Calculated properties

deprotonation of [HfCl(OH)3(H2O)2] to [HfCl(OH)4(H2O)]⁻ and H⁺ in aqueous solution; ωB97M-V/C-PCM//B3LYP-D4 with no outer waters and a literature proton hydration energy (remark: the same calculation in ωB97M-V/SMD missed its lab check); pKa (25 °C): 4.7